Simulation summary

Q: What does DFT (PBEsol) give for Sr₂SiS₄ (P2₁/m)?
A: The cell volume per atom is 23.7 Å³ per atom.

Q: What does DFT (r2SCAN) give for hafnium(IV) sulfide (HfS₂) (Pbcn)?
A: The formation enthalpy is -1.73 eV atom⁻¹.

Task: estimate the WC result for Zr₃TiO (Pm3̄m).
Answer: frequency of the lowest Γ-point optical mode (negative values denote imaginary frequencies) 159.2 cm^-1

Q: What does rigid-ion Morse (force field) give for Li₂BaSnO₄ (I4̄2m)?
A: The Hill-averaged shear modulus G_H is 21.14 GPa, the E_VRH is 57.58 GPa, the elastic stiffness constant C11 is 131.7 GPa, the elastic stiffness constant C12 is 66.52 GPa, the elastic stiffness constant C13 is 36.05 GPa and the elastic stiffness constant C33 is 99.50 GPa.

Task: estimate the DFT (r2SCAN) result for PtAgCu3 (Cm).
Answer: DOS within ~0.4 eV of E_F 0.327 states/eV per atom

Task: estimate the hybrid DFT (HSE06) result for HfZr2C (C2/c).
Answer: computed bandgap 0.00 eV

Q: What does PBEsol+SOC give for TiAg₃ (P6₃/mmc) ((0001) biaxial strain, ε = +1%)?
A: The net magnetic moment μ is 0.23 Bohr magnetons per atom.

Q: What does DFT (PBEsol) give for IrCoNi₂Si₂ (P4mm)?
A: The frequency of the lowest Γ-point optical mode (negative values denote imaginary frequencies) is 101.9 cm^-1.

Q: What does DFT (PBEsol) give for HfThI₈ (I4̄m2) (remark: without LO-TO splitting)?
A: The ω_max(Γ) is 160 cm^-1.

Q: What does DFT (PBEsol) give for PbTiF₆ (Fm3̄m) (-1.5% [001] uniaxial strain) (remark: without LO-TO splitting)?
A: The ω_max(Γ) is 631 cm^-1.

Q: What does GW (G₀W₀@r2SCAN) give for SnAs₂Se₄ (R3̄m)?
A: The computed lowest direct bandgap is 0.667 eV.

Task: estimate the DFT (PBEsol) result for Hg₄Zn₂SeTe₅ (Cm).
Answer: formation enthalpy -0.23 eV atom⁻¹

Task: estimate the PET-OMAD-S (machine-learned potential) result for MgCd₂ZnSe₄ (P4̄2m).
Answer: elastic stiffness constant C44 24.83 GPa, ν_H 0.350, polycrystalline longitudinal sound velocity 3.869 km s⁻¹, transverse wave speed c_T in a polycrystalline solid 1.857 km s⁻¹ and θ_D from the mean sound velocity 209.6 K

Task: estimate the hybrid DFT (HSE06) result for FeAu (P4/nmm).
Answer: net magnetic moment μ 1.63 Bohr magnetons per atom

Q: What does DFT (PBEsol) give for CaIn2TiO6 (R3)?
A: The average electron effective mass is 0.43 m_e.

Task: estimate the DFT (PBEsol) result for MgP (P6̄m2).
Answer: cell volume per atom 18.4 Å³ per atom